Crystal & Symmetry & Functional & a-axis lattice constant [Å] & Cell length b [Å] & Unit cell dimension c [Å] & D$_{calc}$ [g/cm3] & Mean nearest-neighbour distance [Å] & Lattice parameter β (conventional cell) [degrees] \\
\hline
W$_3$Mo & P2/m & PBEsol & 2.737 & 4.445 & 5.221 & 17.19 & 2.724 & 100.1 \\